crystal & method & remark & helper TS energy on nitride [eV] & TS energy of the additive-assisted pathway on oxide [eV] \\
\hline
HF with trifluoroacetic acid, 120 °C, 3000 Pa & B3LYP-D3(BJ) & the pressure is the additive's, beside 1,000 Pa of HF & -0.45 & 0.26 \\